Task: estimate the r2SCAN+rVV10//rev-vdW-DF2 result for the elementary step CH₂N* + * → CH₂* + N* on tetragonal MoSi₂(112) with Si termination (remark: the same calculation in rev-vdW-DF2 missed its lab check; the surface itself rearranges).
Answer: activation barrier from the adsorbed reactant 0.90 eV

Q: What does r2SCAN+rVV10//rev-vdW-DF2 give for Si₂H₆* → 2 SiH₃* on the Si-terminated TiSi(210) surface (b < c < a) (remark: the same calculation in rev-vdW-DF2 missed its lab check; an adsorbate has partly split)?
A: The activation barrier from the adsorbed reactant is 0.60 eV.